Calculated properties

1. Cs2MgI2Cl2 [I4/mmm], -0.75% uniaxial strain along [100]: DFT (PBEsol) lowest ω_opt(Γ) (< 0 if imaginary) 35.14 cm⁻¹, one-third of the trace of the high-frequency dielectric tensor 3.290, directionally averaged long-wavelength refractive index 1.814
2. CdInGaSe₂Te₂ [C2, No. 5], at p = 2 GPa: DFT (PBEsol) lowest ω_opt(Γ) (< 0 if imaginary) 47.53 cm⁻¹
3. BeHg₂Se₂Te [Imm2, No. 44]: PET-OMat-S (machine-learned potential) lowest ω_opt(Γ) (< 0 if imaginary) 24.87 cm⁻¹
4. Ca₂In₃GaTe₈ [Pm, No. 6]: r2SCAN meta-GGA lowest ω_opt(Γ) (< 0 if imaginary) 24.07 cm⁻¹, one-third of the trace of the high-frequency dielectric tensor 8.690, directionally averaged long-wavelength refractive index 2.948
5. Al₄BNAs₄ [R3m, No. 160]: PET-OMat-S (machine-learned potential) lowest ω_opt(Γ) (< 0 if imaginary) 49.90 cm⁻¹
6. Ti₃Se₂S₄ [C2/m, No. 12], at p = 1 GPa: rVV10 lowest ω_opt(Γ) (< 0 if imaginary) 100.8 cm⁻¹
7. CaScTiPt₂ [I4̄m2, No. 119]: DFT (PBEsol) lowest ω_opt(Γ) (< 0 if imaginary) 96.97 cm⁻¹, ρ_ph(300 K) in the ab plane 46.28 uOhm cm, c-axis electron-phonon resistivity at room temperature 53.04 uOhm cm, electron-phonon coupling parameter 0.355, electronic mean free path ℓ at room temperature 4.029 nm
8. YHBrI [P6₃mc, No. 186], at p = 1 GPa: HSE06+D3 lowest ω_opt(Γ) (< 0 if imaginary) 16.70 cm⁻¹
9. Sr2Pd [I4/mmm]: DFT (PBEsol) lowest ω_opt(Γ) (< 0 if imaginary) 54.81 cm⁻¹, ρ_ph(300 K) in the ab plane 25.63 uOhm cm, c-axis electron-phonon resistivity at room temperature 14.59 uOhm cm, electron-phonon coupling parameter 0.196, electronic mean free path ℓ at room temperature 16.70 nm
10. In₃P₂As [Imm2, No. 44]: r2SCAN meta-GGA lowest ω_opt(Γ) (< 0 if imaginary) 60.40 cm⁻¹, mean κ_lat (T = 300 K) 41.38 W m⁻¹ K⁻¹, κ_l,avg (300 K, no isotope scattering) 41.53 W m⁻¹ K⁻¹
11. YNbO₄ [I4₁/amd, No. 141], [100]–[001] shear strain: +4.5%: r2SCAN meta-GGA lowest ω_opt(Γ) (< 0 if imaginary) 85.70 cm⁻¹, one-third of the trace of the high-frequency dielectric tensor 3.770, directionally averaged long-wavelength refractive index 1.942
12. TiRhCu₂ [P4/mmm, No. 123]: DFT (PBEsol) lowest ω_opt(Γ) (< 0 if imaginary) 163.6 cm⁻¹, ρ_ph(300 K) in the ab plane 30.86 uOhm cm, c-axis electron-phonon resistivity at room temperature 66.51 uOhm cm, electron-phonon coupling parameter 0.397, electronic mean free path ℓ at room temperature 3.096 nm